Simulation summary

When NaCoFeF6 [P312, No. 149] is calculated with r²SCAN+U (remark: the magnetic order is undecided), the magnetic moment per atom is 0.2 μB per atom.